Simulation summary

## N3 Nb1 Ti1 Zr1 [No. 44], Ti_Zr^{×}, 30-site supercell, all Δμ = 0 relative to the elemental phases
r²SCAN results
defect formation energy: -0.05 eV

## ordered Hf0.5Ti0.5O2 [No. 26], V_Hf^{×}, 24-site supercell, all Δμ = 0 relative to the elemental phases
r²SCAN results
remark: doubtful
defect formation energy: 15.70 eV